First-principles data

Within HSE06 hybrid DFT, Ge2C3 [Cm] is found to have a theoretical band gap of 1.30 eV. Within HSE06+D3, a 2D sheet of Hf₃Pt₂Se₁₀ [C2/m] (2-layer slab) is found to have an ionization energy of 5.80 eV. The (110) surface of HfPdAgAl [F-43m] (11.4 Å film) was studied in optB86b-vdW (remark: doubtful: it includes the strain energy of another functional's geometry), where its surface energy equals 1.65 J/m2. Pd-site Be in TaPd [P4/nmm] (on 1 of 16 sublattice sites) was studied in GGA-PBEsol, where its substitution energy equals 1.15 eV. Pb substituting for Bi (site 2 of 3) in La2RhBi4 [P-4m2] (1 in 16) was studied in GGA-PBEsol, where its density of states within about 0.4 eV of the Fermi level equals 0.721 states/eV per atom. A neutral Li-on-Sb antisite defect in Rb₂Li₄SbBi [Pmm2] (supercell size: 32 atoms, reference: pure elements) was studied in DFT-LDA (remark: doubtful: it includes the strain energy of another functional's geometry), where its defect formation energy equals 3.63 eV. MoGaO₃ [C2/c] was studied in r2SCAN meta-GGA (remark: not the ground state), where its net moment equals 0.60 μB/atom. Within r2SCAN meta-GGA, a 2D sheet of HfNbS₂Te₂ [P2/m] (2-layer slab) is found to have a work function of 4.81 eV. Ni4Al [Imma] was studied in optPBE-vdW, where its theoretical band gap equals 0.00 eV. Cs₂PtF₆ [P3̄m1] was studied in DFT-LDA, where its energy of formation equals -2.49 eV/atom. A neutral La vacancy in LaPdGeP [P4/nmm] (32-atom cell, from the pure elements) was studied in BLYP (remark: doubtful: it includes the strain energy of another functional's geometry), where its defect formation energy equals 4.03 eV. Nb4VGa3 [I4/mcm] was studied in BEEF-vdW, where its theoretical band gap equals 0.00 eV.